Calculated properties

polar orthorhombic HfO2 (Pca21, #29), +2.25% shear strain between [010] and [001]
functional: HSE06
mean distance to the closest neighbouring atom: 2.062 Å
shortest Hf nearest-neighbour distance: 2.027 Å
maximum distance from Hf to its first-shell neighbors: 2.262 Å

TaNi6Si (P4/mmm), on the lattice of TaNi6Ga
functional: r2SCAN
mean distance to the closest neighbouring atom: 2.498 Å
mean distance d_avg of the 12 nearest atoms from the Si site: 2.504 Å

FeCu2 (Fmmm), on the lattice of FeIr2
functional: PBEsol
mean distance to the closest neighbouring atom: 2.613 Å
mean distance d_avg of the 12 nearest atoms from the Cu site: 2.646 Å

Pd6PtGe4 (P3m1), on the lattice of Ni6PtGe4
functional: PBEsol
mean distance to the closest neighbouring atom: 2.417 Å
mean first-shell distance at the Pd site: 2.617 Å